Calculated properties

| Crystal | Symmetry | Case | Method | Remark | γ_surf [J/m²] |
|---|---|---|---|---|---|
| PtNi2Cu3 (010) | Cm | 6.5 Å film | DFT-r2SCAN | doubtful | 2.00 |
| Ra2MgF6 (100) | I4/mmm | 6.1 Å film | HSE12 | doubtful: it includes the strain energy of another functional's geometry | 0.54 |
| CaNiIn2 | Cmcm | (001) surface, 11.3 Å film | DFT-HSE06 | doubtful: it includes the strain energy of another functional's geometry | 1.18 |
| Ti2Se3 (10-11) | R-3c | 5.2 Å film | DFT-HSE06 | doubtful: it includes the strain energy of another functional's geometry | 0.43 |
| HfAgZn (11-20) | P-6m2 | 9.0 Å film | PET-MAD-S 1.6 (machine-learned potential) | - | 1.66 |
| PbO2 | Pnma | (001) surface, 14.1 Å film | DFT-PBEsol | doubtful: the cells may differ in a second way, such as a distortion that only some of them made, so their differences needn't come from the stated change | 1.04 |
| Hf2CrB6 (10-10) | P6/mmm | 18.4 Å film | DFT-PBEsol | - | 3.29 |
| Ni4Si (110) | I4/m | 15.3 Å film | mBEEF | doubtful: it includes the strain energy of another functional's geometry | 2.46 |